formula & space group & case & method & remark & result \\
\hline
Al₄CdSb₄S & R3m & - & HSE06 + spin-orbit coupling & - & intrinsic Seebeck coefficient along the a axis at 600 K 16 μV/K \\
Mo₃BaO₁₀ & P2₁/c & Y-on-Ba substitution, in the growth environment that most promotes this defect & r²SCAN with HSE06 band edges & further charges may be stable & formation energy at the VBM for charge state +1 -1.37 eV; formation energy at the VBM for charge state 0 1.80 eV \\
AsOF & Cc & - & r²SCAN+rVV10 & - & upper-bound estimate of the polarization reversal barrier Eb 170 meV/atom; upper bound to the double-well depth of the polar distortion 170 meV/atom; intrinsic coercive field Ec (upper bound) 30.7 MV/cm \\
CrNaCl₄ & C2/c & - & r²SCAN + spin-orbit coupling & - & Cr orbital moment for magnetization along [0.24 0 1] -0.015 μ_B; orbital magnetic moment of chromium with spins along the b axis -0.017 μ_B \\
RuBi₂AgO₆ & R3 & - & r2SCAN & - & root-mean-square displacement of Ag along one axis at 298 K 0.145 Å; root-mean-square displacement of Bi along one axis at 298 K 0.100 Å; root-mean-square displacement of Ru along one axis at 298 K 0.082 Å; root-mean-square displacement of O along one axis at 298 K 0.111 Å \\
Ir₂Nb₃Ti₃ & R32 & 193Ir Mössbauer spectrum & r2SCAN & - & Mössbauer quadrupole splitting of iridium -0.18 mm/s; EFG Vzz (Ir) -1.15 ×10²¹ V/m²; EFG asymmetry (Ir) 0.00 \\
RuAl(110) on LaSb₅O₁₂(101̄4) & - & - & r²SCAN+rVV10 & this method failed a lab check: work of separation & interface separation energy 2.02 J/m^2 \\
TlZr2(PO4)3 & R-3c & at 300 K & r2SCAN & - & κL ∥ a (within one 100 nm grain) 1.4 W/m·K; b-axis κph within one 100 nm crystallite 1.4 W/m·K; lattice thermal conductivity along the c axis within a single 100 nm grain 1.5 W/m·K \\
AuCu₃Pd₂ & Cmmm & 197Au Mössbauer spectrum & r2SCAN & - & Mössbauer quadrupole splitting of gold 1.29 mm/s; EFG Vzz (Au) 12.2 ×10²¹ V/m²; EFG asymmetry (Au) 0.07 \\
Ir₂CrTi₃ & P4/mmm & - & r2SCAN & - & absolute value of the nuclear quadrupole coupling constant of iridium 254 MHz; highest-frequency Ir NQR line 127 MHz \\
SnGa₂Sr₆ & Immm & - & r2SCAN & - & calculated Eg 0.0 eV \\
alpha-quartz SiO₂ & P3₂21 & O vacancy defect next to a N-on-O substitution & HSE06 & - & net magnetic moment of the defect with charge -1 0 μ_B \\